First-principles data

* AgNiO2, (100) film, about 10 Å thick (on the ordered crystal's own axes): PBEsol work function 5.29 eV
* YRu₂GeSi(100) surface (No. 107), 8.3 Å thick film: PBEsol work function 4.47 eV